Calculated properties

ordered ZnS0.5Se0.5 (P3m1), (11-20) slab, film 7.9 angstroms in thickness by PBE+D3(BJ) → theoretical smallest direct gap 2.322 eV
ScYO3 (C2/m) by MACE-MPA-0+D3(BJ) (machine-learned potential) → volume 12.4 Å³ per atom
LiTaO3 (Cmcm), (100) slab, film 6.6 angstroms in thickness by LDA → ionization potential 8.10 eV
Cs2TeSeO8 (I-4m2) by r²SCAN → formation energy -0.85 eV per atom